DFT results

With r²SCAN on r²SCAN+rVV10 geometries, we obtain for a Ga atom (in Cl2Ga; bonded to 2 Cl, and to 2 O of the surface) of reacted GaCl3 (split into Cl2Ga (on O) and Cl (on Zn)) on amorphous InGaZnO4 with 6.9 OH per nm² (coverage 0.86 per nm²) (remark: one small patch, and a learned potential made the glass; the surface is metastable, as it has a lower form; other products may be lower) a Bader atomic charge q(Ga) in the electronic ground state of 1.75 e, a Bader charge on Ga in the core-hole state, including the charge of the hole of 2.09 e and a Bader electrons gained by the adsorbate upon core-hole creation (overestimates the charge transfer) of 0.29.
Calculations on P on N's site next to interstitial F in wurtzite GaN (P63mc) (charge -1, atom: Ga with 3 N at 1.94 Å and 1 P at 2.15 Å, 2.2 Å from the defect) with DFT-r2SCAN yield a ground-state q$_{Bader}$(Ga) of 1.40 e and a defect-induced change in the Bader charge on gallium of -0.21 e.
With DFT-r2SCAN, we obtain for F replacing As in zinc-blende gallium monoarsenide (charge +2, atom: Ga with 1 F at 2.06 Å and 3 As at 2.42 to 2.49 Å, 2.1 Å from the defect) a ground-state q$_{Bader}$(Ga) of 0.87 e and a defect-induced change in the Bader charge on gallium of 0.20 e.
Calculations on a H–vacancy defect pair (H$_{\mathrm{i}}$–V$_{\mathrm{Ga}}$) in beta-gallium sesquioxide (-2 charge state, on three gallium sites, one coordinated by 4 O at 1.84 to 1.87 Å, one by 4 O at 1.84 to 1.87 Å and one by 4 O at 1.84 to 1.87 Å) with DFT-r2SCAN yield a Bader partial charge q on one gallium atom lying 1.0 Å from the defect center of 1.99 e, an average partial charge from Bader analysis of 2 oxygen atoms 1.5 Å away from the defect center of -1.32 e, a Bader partial charge q on one oxygen atom lying 1.7 Å from the defect center of -1.33 e, a Bader partial charge q on one gallium atom lying 2.3 Å from the defect center of 1.95 e, a Bader partial charge q on one oxygen atom lying 2.5 Å from the defect center of -1.29 e and an average partial charge from Bader analysis of 3 oxygen atoms 2.6 Å away from the defect center of -1.31 e.